DFT (LDA) gives the (1 1 0) facet of ZnSe (d_slab = 14.2 Å) (remark: doubtful: it includes the strain energy of another functional's geometry) a γ_surf of 0.51 J/m^2. In the lab, it shows a surface energy of 0.6 J/m² ((110) face, fracture energy, fracture experiments).
DFT (PBE) predicts that the (11-20) facet of lonsdaleite Ge (4.0 Å layer with hydrogen surface passivation) (remark: doubtful: it includes the strain energy of another functional's geometry) has an E_surf with the bulk solid and H2 molecules as reference states of 0.211 J/m^2.
DFT (LDA) gives A15 Mo3Ge in #223 an average DOS within approximately ±0.4 eV of the Fermi level of 0.497 states/eV per atom.
DFT (LDA) predicts that InAlO3 in #12 has an electron effective mass m* of 0.30 m₀.